Computed values

Formula & Symmetry & System & Method & Theoretical minimum direct band gap [eV] \\
\hline
ZnSiN₂ (zinc silicon nitride) & P3m1 & at 4.5 GPa & GW (G₀W₀@PBE) & 2.128 \\